tetragonal P42/nmc phase of ZrO₂ with Sc on 6.25% of the cation sublattice, 1.56% of O sites vacant for charge compensation and a further 1.56% vacant without compensation, σ = 0, single SQS configuration, Zr₃₀Sc₂O₆₂ by DFT (PBEsol) (remark: the same calculation in r2SCAN+rVV10 missed its lab check) → ΔE vs. Pca2_1 5.8 meV per formula unit
Hf₀.₅Zr₀.₅O₂:La,Ti (antipolar Pbca, La = 6.25% of cations, Ti = 3.12% of cations, compensating V_O = 1.56% of O sites), σ = 0, single SQS configuration, Zr₁₅Hf₁₄La₂TiO₆₃ by HSE06 on r2SCAN+rVV10 geometries (remark: not checked against measurements) → ΔE vs. Pca2_1 -5.4 meV per formula unit